| Compound | Case | Theory | Remark | Result |
|---|---|---|---|---|
| gaseous GeEtCl | name: chloro(ethyl)germanium | ωB97X-D3(BJ) | - | Ge–C distance (center to ligand) 1.981 Å; d(Ge–Cl) 2.192 Å; C–Ge–Cl valence angle 96 ° |
| a-SiO2 surface, OH coverage 4.1 nm⁻² | etch step (*O)3Si(OH) + HCl(g) → (*O)2SiCl(OH) + *OH (HCl breaking the Si-O back bond), starting geometry around one Si atom: Si-O bonds of 1.60, 1.63, 1.64 and 1.64 Å, in a cell of 1.45 nm² | r2SCAN+rVV10 | not checked against measurements; one patch of a glass that a learned potential made; one site of one small amorphous model; the surface is metastable, as it has a lower form | E_ads of the reactant prior to reaction (more negative = stronger binding) -0.36 eV; reaction energy referenced to the separated reactants -0.55 eV; reaction energy ΔE = E(product) − E(separated reactants), most favorable site found -1.08 eV |
| Mo substituting for Si at the coincidence interface of tetragonal MoSi2(110) with N-terminated TiN(111) | one antisite atom per 0.71 nm², matched at 4:9 surface cells, rotated by 0.1°, TiN strained by 0.9% and 0.6% | PBEsol | not checked against measurements; an idealized interface, with no sites tried inside the TiN; the antisite atom relaxes over 1 Å off that site | segregation energy at the most stable site, relative to a substitutional site in bulk MoSi2 (negative = favorable segregation) -3.28 eV |
| fluorinated β-Ga2O3(010) with 11.6 F/nm² | ligand transfer F* + SiCl4 → Cl* + SiFCl3, which hands Cl to a top Ga atom (originally bonded to 3 F and 2 O; already with 2 Cl in place of as many F), A = 1.37 nm² per surface cell | r2SCAN+rVV10 | this method missed its lab check on barriers; the surface is metastable, as it has a lower form | activation energy from the adsorbed state 2.24 eV; energy of the TS referenced to the separated reactants 1.55 eV; maximum energy climb along the path through desorption, from any state to a later one 2.24 eV |